First-principles data

Crystal; System; Method; Remark; ¹⁷O quadrupole coupling constant (C_Q) [MHz]
melt-quenched amorphous InGaZnO4 (quench rate 3 K/ps); O atom (bonded to 3 Ga at 1.83 to 1.96 Å), sample 7, generated by quenching, no defect introduced; r²SCAN with semicore states; "such values missed their lab check; a learned potential made the glass; the sign means little, as η is near 1"; -2.90